| Formula | Space group | System | Theory | Remark | Result |
|---|---|---|---|---|---|
| half-Heusler MgCuSb | - | electrons as charge carriers | r2SCAN + SOC | The undoped crystal's own electrons and holes change the coefficient by 10 μV/K or more up to 10²¹ per cm³ at 300 K, up to 10²¹ at 600 K and up to 10²¹ at 900 K, and the second set's often at heavier doping and lower temperature too. Those values hang on the overlap, and on giving electrons and holes the same relaxation time. r2SCAN can close a real gap. HSE06 gives these bands no gap | Seebeck coefficient S at T = 600 K and doping concentration 1e+18 cm⁻³ 0 μV K⁻¹; Seebeck coefficient S at T = 600 K and doping concentration 1e+19 cm⁻³ -1 μV K⁻¹; Seebeck coefficient S at T = 600 K and doping concentration 1e+20 cm⁻³ -3 μV K⁻¹; Seebeck coefficient S at T = 600 K and doping concentration 1e+21 cm⁻³ -21 μV K⁻¹ |
| LiMoS2 | P-1 | holes | r2SCAN + SOC | The undoped crystal's own electrons and holes change the coefficient by 10 μV/K or more up to 10¹⁹ per cm³ at 900 K, and the second set's often at heavier doping and lower temperature too. Those values hang on the gap, and on giving electrons and holes the same relaxation time. r2SCAN usually makes a gap too narrow. HSE06 gives these bands a gap of 1.59 eV | Seebeck coefficient S at T = 600 K and doping concentration 1e+18 cm⁻³ 790 μV K⁻¹; Seebeck coefficient S at T = 600 K and doping concentration 1e+19 cm⁻³ 592 μV K⁻¹; Seebeck coefficient S at T = 600 K and doping concentration 1e+20 cm⁻³ 394 μV K⁻¹; Seebeck coefficient S at T = 600 K and doping concentration 1e+21 cm⁻³ 193 μV K⁻¹ |
| Ge4Se3S | Pmn21 | electrons | HSE06 + SOC | - | Seebeck coefficient S at T = 600 K and doping concentration 1e+18 cm⁻³ -611 μV K⁻¹; Seebeck coefficient S at T = 600 K and doping concentration 1e+19 cm⁻³ -415 μV K⁻¹; Seebeck coefficient S at T = 600 K and doping concentration 1e+20 cm⁻³ -234 μV K⁻¹; Seebeck coefficient S at T = 600 K and doping concentration 1e+21 cm⁻³ -95 μV K⁻¹ |
| SiP$_{2}$Se$_{6}$ | No. 146 | p-type carriers | r2SCAN + SOC | The undoped crystal's own electrons and holes change the coefficient by 10 μV/K or more up to 10¹⁸ per cm³ at 900 K, and the second set's often at heavier doping and lower temperature too. Those values hang on the gap, and on giving electrons and holes the same relaxation time. r2SCAN usually makes a gap too narrow. HSE06 gives these bands a gap of 1.72 eV | Seebeck coefficient S at T = 600 K and doping concentration 1e+18 cm⁻³ 788 μV K⁻¹; Seebeck coefficient S at T = 600 K and doping concentration 1e+19 cm⁻³ 589 μV K⁻¹; Seebeck coefficient S at T = 600 K and doping concentration 1e+20 cm⁻³ 391 μV K⁻¹; Seebeck coefficient S at T = 600 K and doping concentration 1e+21 cm⁻³ 196 μV K⁻¹ |
| MgHgSi2As4 | I-4 | electrons | HSE06 + SOC | - | Seebeck coefficient S at T = 600 K and doping concentration 1e+18 cm⁻³ -373 μV K⁻¹; Seebeck coefficient S at T = 600 K and doping concentration 1e+19 cm⁻³ -210 μV K⁻¹; Seebeck coefficient S at T = 600 K and doping concentration 1e+20 cm⁻³ -107 μV K⁻¹ |
| spinel ZnSc$_{2}$O$_{4}$ | - | p-type carriers | r2SCAN + SOC | - | Seebeck coefficient S at T = 600 K and doping concentration 1e+18 cm⁻³ 783 μV K⁻¹; Seebeck coefficient S at T = 600 K and doping concentration 1e+19 cm⁻³ 584 μV K⁻¹; Seebeck coefficient S at T = 600 K and doping concentration 1e+20 cm⁻³ 387 μV K⁻¹; Seebeck coefficient S at T = 600 K and doping concentration 1e+21 cm⁻³ 194 μV K⁻¹ |
| KO12Sb3Zn4 | No. 146 | p-type carriers | r2SCAN + SOC | The holes are so heavy that they may hop rather than move in bands, which the calculation assumes | Seebeck coefficient S at T = 600 K and doping concentration 1e+18 cm⁻³ 862 μV K⁻¹; Seebeck coefficient S at T = 600 K and doping concentration 1e+19 cm⁻³ 664 μV K⁻¹; Seebeck coefficient S at T = 600 K and doping concentration 1e+20 cm⁻³ 466 μV K⁻¹; Seebeck coefficient S at T = 600 K and doping concentration 1e+21 cm⁻³ 267 μV K⁻¹ |
| MgZnSe2 | Pmn21 | electrons | HSE06 + SOC | - | Seebeck coefficient S at T = 600 K and doping concentration 1e+18 cm⁻³ -361 μV K⁻¹; Seebeck coefficient S at T = 600 K and doping concentration 1e+19 cm⁻³ -176 μV K⁻¹; Seebeck coefficient S at T = 600 K and doping concentration 1e+20 cm⁻³ -54 μV K⁻¹ |
| Sn$_{6}$SiO$_{8}$ | No. 216 | electrons as charge carriers | r2SCAN + SOC | - | Seebeck coefficient S at T = 600 K and doping concentration 1e+18 cm⁻³ -610 μV K⁻¹; Seebeck coefficient S at T = 600 K and doping concentration 1e+19 cm⁻³ -412 μV K⁻¹; Seebeck coefficient S at T = 600 K and doping concentration 1e+20 cm⁻³ -221 μV K⁻¹; Seebeck coefficient S at T = 600 K and doping concentration 1e+21 cm⁻³ -69 μV K⁻¹ |
| Ag$_{2}$HgGeTe$_{4}$ | No. 82 | electrons as charge carriers | HSE06 + SOC | - | Seebeck coefficient S at T = 600 K and doping concentration 1e+18 cm⁻³ -223 μV K⁻¹; Seebeck coefficient S at T = 600 K and doping concentration 1e+19 cm⁻³ -116 μV K⁻¹; Seebeck coefficient S at T = 600 K and doping concentration 1e+20 cm⁻³ -100 μV K⁻¹ |
| Sr$_{6}$HfO$_{8}$ | No. 225 | p-type carriers | r2SCAN + SOC | - | Seebeck coefficient S at T = 600 K and doping concentration 1e+18 cm⁻³ 848 μV K⁻¹; Seebeck coefficient S at T = 600 K and doping concentration 1e+19 cm⁻³ 649 μV K⁻¹; Seebeck coefficient S at T = 600 K and doping concentration 1e+20 cm⁻³ 451 μV K⁻¹; Seebeck coefficient S at T = 600 K and doping concentration 1e+21 cm⁻³ 252 μV K⁻¹ |
| chalcopyrite cadmium silicon diarsenide | - | electrons as charge carriers | r2SCAN + SOC | - | Seebeck coefficient S at T = 600 K and doping concentration 1e+18 cm⁻³ -273 μV K⁻¹; Seebeck coefficient S at T = 600 K and doping concentration 1e+19 cm⁻³ -121 μV K⁻¹; Seebeck coefficient S at T = 600 K and doping concentration 1e+20 cm⁻³ -124 μV K⁻¹ |
| Na$_{2}$ZnGe$_{2}$S$_{6}$ | No. 9 | p-type carriers | HSE06 + SOC | - | Seebeck coefficient S at T = 600 K and doping concentration 1e+18 cm⁻³ 666 μV K⁻¹; Seebeck coefficient S at T = 600 K and doping concentration 1e+19 cm⁻³ 468 μV K⁻¹; Seebeck coefficient S at T = 600 K and doping concentration 1e+20 cm⁻³ 276 μV K⁻¹; Seebeck coefficient S at T = 600 K and doping concentration 1e+21 cm⁻³ 114 μV K⁻¹ |
| LaY$_{2}$ScSe$_{6}$ | No. 146 | p-type carriers | r2SCAN + SOC | - | Seebeck coefficient S at T = 600 K and doping concentration 1e+18 cm⁻³ 634 μV K⁻¹; Seebeck coefficient S at T = 600 K and doping concentration 1e+19 cm⁻³ 438 μV K⁻¹; Seebeck coefficient S at T = 600 K and doping concentration 1e+20 cm⁻³ 256 μV K⁻¹; Seebeck coefficient S at T = 600 K and doping concentration 1e+21 cm⁻³ 119 μV K⁻¹ |
| BaNb$_{2}$O$_{6}$ (barium metaniobate) | No. 55 | p-type carriers | HSE06 + SOC | - | Seebeck coefficient S at T = 600 K and doping concentration 1e+18 cm⁻³ 759 μV K⁻¹; Seebeck coefficient S at T = 600 K and doping concentration 1e+19 cm⁻³ 561 μV K⁻¹; Seebeck coefficient S at T = 600 K and doping concentration 1e+20 cm⁻³ 364 μV K⁻¹; Seebeck coefficient S at T = 600 K and doping concentration 1e+21 cm⁻³ 174 μV K⁻¹ |
| Sr$_{6}$CaSn(BO$_{3}$)$_{6}$ | No. 148 | p-type carriers | r2SCAN + SOC | The holes are so heavy that they may hop rather than move in bands, which the calculation assumes | Seebeck coefficient S at T = 600 K and doping concentration 1e+18 cm⁻³ 847 μV K⁻¹; Seebeck coefficient S at T = 600 K and doping concentration 1e+19 cm⁻³ 649 μV K⁻¹; Seebeck coefficient S at T = 600 K and doping concentration 1e+20 cm⁻³ 450 μV K⁻¹; Seebeck coefficient S at T = 600 K and doping concentration 1e+21 cm⁻³ 252 μV K⁻¹ |
| Al(SO$_{4}$)F | No. 15 | electrons as charge carriers | HSE06 + SOC | - | Seebeck coefficient S at T = 600 K and doping concentration 1e+18 cm⁻³ -500 μV K⁻¹; Seebeck coefficient S at T = 600 K and doping concentration 1e+19 cm⁻³ -304 μV K⁻¹; Seebeck coefficient S at T = 600 K and doping concentration 1e+20 cm⁻³ -129 μV K⁻¹ |
| Ca3Rh8B6 | Fmmm | holes | r2SCAN + SOC | The undoped crystal's own electrons and holes change the coefficient by 10 μV/K or more up to 10²¹ per cm³ at 300 K, up to 10²¹ at 600 K and up to 10²¹ at 900 K, and the second set's often at heavier doping and lower temperature too. Those values, of which some even have their sign reversed, hang on the overlap, and on giving electrons and holes the same relaxation time. r2SCAN can close a real gap | Seebeck coefficient S at T = 600 K and doping concentration 1e+18 cm⁻³ -1 μV K⁻¹; Seebeck coefficient S at T = 600 K and doping concentration 1e+19 cm⁻³ -1 μV K⁻¹; Seebeck coefficient S at T = 600 K and doping concentration 1e+20 cm⁻³ -1 μV K⁻¹; Seebeck coefficient S at T = 600 K and doping concentration 1e+21 cm⁻³ -4 μV K⁻¹ |
| CaAgSb | No. 62 | p-type carriers | HSE06 + SOC | - | Seebeck coefficient S at T = 600 K and doping concentration 1e+18 cm⁻³ 217 μV K⁻¹; Seebeck coefficient S at T = 600 K and doping concentration 1e+19 cm⁻³ 187 μV K⁻¹; Seebeck coefficient S at T = 600 K and doping concentration 1e+20 cm⁻³ 76 μV K⁻¹ |
| delafossite copper scandium oxide | No. 166 | electrons as charge carriers | HSE06 + SOC | - | Seebeck coefficient S at T = 600 K and doping concentration 1e+18 cm⁻³ -670 μV K⁻¹; Seebeck coefficient S at T = 600 K and doping concentration 1e+19 cm⁻³ -472 μV K⁻¹; Seebeck coefficient S at T = 600 K and doping concentration 1e+20 cm⁻³ -279 μV K⁻¹; Seebeck coefficient S at T = 600 K and doping concentration 1e+21 cm⁻³ -118 μV K⁻¹ |
| Zn2SnS4 | I-42m | holes | r2SCAN + SOC | - | Seebeck coefficient S at T = 600 K and doping concentration 1e+18 cm⁻³ 724 μV K⁻¹; Seebeck coefficient S at T = 600 K and doping concentration 1e+19 cm⁻³ 526 μV K⁻¹; Seebeck coefficient S at T = 600 K and doping concentration 1e+20 cm⁻³ 331 μV K⁻¹; Seebeck coefficient S at T = 600 K and doping concentration 1e+21 cm⁻³ 154 μV K⁻¹ |
| Ba$_{3}$SiS$_{5}$ | No. 62 | electrons as charge carriers | r2SCAN + SOC | - | Seebeck coefficient S at T = 600 K and doping concentration 1e+18 cm⁻³ -664 μV K⁻¹; Seebeck coefficient S at T = 600 K and doping concentration 1e+19 cm⁻³ -467 μV K⁻¹; Seebeck coefficient S at T = 600 K and doping concentration 1e+20 cm⁻³ -277 μV K⁻¹; Seebeck coefficient S at T = 600 K and doping concentration 1e+21 cm⁻³ -110 μV K⁻¹ |
| BaAgAuSe$_{2}$ | No. 67 | electrons as charge carriers | r2SCAN + SOC | The undoped crystal's own electrons and holes change the coefficient by 10 μV/K or more up to 10¹⁸ per cm³ at 900 K, and the second set's often at heavier doping and lower temperature too. Those values hang on the gap, and on giving electrons and holes the same relaxation time. r2SCAN usually makes a gap too narrow. HSE06 gives these bands a gap of 1.26 eV | Seebeck coefficient S at T = 600 K and doping concentration 1e+18 cm⁻³ -606 μV K⁻¹; Seebeck coefficient S at T = 600 K and doping concentration 1e+19 cm⁻³ -409 μV K⁻¹; Seebeck coefficient S at T = 600 K and doping concentration 1e+20 cm⁻³ -224 μV K⁻¹; Seebeck coefficient S at T = 600 K and doping concentration 1e+21 cm⁻³ -87 μV K⁻¹ |
| Hf$_{2}$ZrPt$_{4}$Sb$_{4}$ | No. 121 | electrons as charge carriers | r2SCAN + SOC | The undoped crystal's own electrons and holes change the coefficient by 10 μV/K or more up to 10¹⁸ per cm³ at 900 K, and the second set's often at heavier doping and lower temperature too. Those values hang on the gap, and on giving electrons and holes the same relaxation time. HSE06 gives these bands a gap of 1.33 eV | Seebeck coefficient S at T = 600 K and doping concentration 1e+18 cm⁻³ -660 μV K⁻¹; Seebeck coefficient S at T = 600 K and doping concentration 1e+19 cm⁻³ -464 μV K⁻¹; Seebeck coefficient S at T = 600 K and doping concentration 1e+20 cm⁻³ -282 μV K⁻¹; Seebeck coefficient S at T = 600 K and doping concentration 1e+21 cm⁻³ -132 μV K⁻¹ |
| Mg$_{2}$CdTe$_{3}$ | No. 9 | electrons as charge carriers | HSE06 + SOC | - | Seebeck coefficient S at T = 600 K and doping concentration 1e+18 cm⁻³ -357 μV K⁻¹; Seebeck coefficient S at T = 600 K and doping concentration 1e+19 cm⁻³ -172 μV K⁻¹; Seebeck coefficient S at T = 600 K and doping concentration 1e+20 cm⁻³ -54 μV K⁻¹ |
| Ag2BeSnSe4 | I-42m | holes | r2SCAN + SOC | The undoped crystal's own electrons and holes change the coefficient by 10 μV/K or more up to 10¹⁸ per cm³ at 300 K, up to 10¹⁹ at 600 K and up to 10²⁰ at 900 K, and the second set's often at heavier doping and lower temperature too. Those values, of which some even have their sign reversed, hang on the gap, and on giving electrons and holes the same relaxation time. r2SCAN usually makes a gap too narrow. HSE06 gives these bands a gap of 0.64 eV | Seebeck coefficient S at T = 600 K and doping concentration 1e+18 cm⁻³ -88 μV K⁻¹; Seebeck coefficient S at T = 600 K and doping concentration 1e+19 cm⁻³ 144 μV K⁻¹; Seebeck coefficient S at T = 600 K and doping concentration 1e+20 cm⁻³ 273 μV K⁻¹; Seebeck coefficient S at T = 600 K and doping concentration 1e+21 cm⁻³ 122 μV K⁻¹ |
| Ag$_{2}$GeSeS$_{2}$ | No. 36 | p-type carriers | HSE06 + SOC | - | Seebeck coefficient S at T = 600 K and doping concentration 1e+18 cm⁻³ 672 μV K⁻¹; Seebeck coefficient S at T = 600 K and doping concentration 1e+19 cm⁻³ 474 μV K⁻¹; Seebeck coefficient S at T = 600 K and doping concentration 1e+20 cm⁻³ 282 μV K⁻¹; Seebeck coefficient S at T = 600 K and doping concentration 1e+21 cm⁻³ 120 μV K⁻¹ |
| Bi$_{6}$O$_{8}$S | No. 148 | p-type carriers | HSE06 + SOC | - | Seebeck coefficient S at T = 600 K and doping concentration 1e+18 cm⁻³ 757 μV K⁻¹; Seebeck coefficient S at T = 600 K and doping concentration 1e+19 cm⁻³ 559 μV K⁻¹; Seebeck coefficient S at T = 600 K and doping concentration 1e+20 cm⁻³ 362 μV K⁻¹; Seebeck coefficient S at T = 600 K and doping concentration 1e+21 cm⁻³ 169 μV K⁻¹ |
| Sr$_{3}$In$_{5}$ | No. 63 | p-type carriers | HSE06 + SOC | - | Seebeck coefficient S at T = 600 K and doping concentration 1e+18 cm⁻³ 12 μV K⁻¹; Seebeck coefficient S at T = 600 K and doping concentration 1e+19 cm⁻³ 12 μV K⁻¹; Seebeck coefficient S at T = 600 K and doping concentration 1e+20 cm⁻³ 11 μV K⁻¹; Seebeck coefficient S at T = 600 K and doping concentration 1e+21 cm⁻³ 8 μV K⁻¹ |
| K$_{2}$WO$_{4}$ (potassium wolframate) | No. 12 | electrons as charge carriers | HSE06 + SOC | - | Seebeck coefficient S at T = 600 K and doping concentration 1e+18 cm⁻³ -520 μV K⁻¹; Seebeck coefficient S at T = 600 K and doping concentration 1e+19 cm⁻³ -324 μV K⁻¹; Seebeck coefficient S at T = 600 K and doping concentration 1e+20 cm⁻³ -146 μV K⁻¹; Seebeck coefficient S at T = 600 K and doping concentration 1e+21 cm⁻³ -43 μV K⁻¹ |
| double perovskite lanthanum zinc titanate | - | p-type carriers | r2SCAN + SOC | - | Seebeck coefficient S at T = 600 K and doping concentration 1e+18 cm⁻³ 757 μV K⁻¹; Seebeck coefficient S at T = 600 K and doping concentration 1e+19 cm⁻³ 559 μV K⁻¹; Seebeck coefficient S at T = 600 K and doping concentration 1e+20 cm⁻³ 365 μV K⁻¹; Seebeck coefficient S at T = 600 K and doping concentration 1e+21 cm⁻³ 190 μV K⁻¹ |
| Sr-åkermanite (distrontium magnesium disilicate) | - | p-type carriers | r2SCAN + SOC | - | Seebeck coefficient S at T = 600 K and doping concentration 1e+18 cm⁻³ 820 μV K⁻¹; Seebeck coefficient S at T = 600 K and doping concentration 1e+19 cm⁻³ 621 μV K⁻¹; Seebeck coefficient S at T = 600 K and doping concentration 1e+20 cm⁻³ 423 μV K⁻¹; Seebeck coefficient S at T = 600 K and doping concentration 1e+21 cm⁻³ 225 μV K⁻¹ |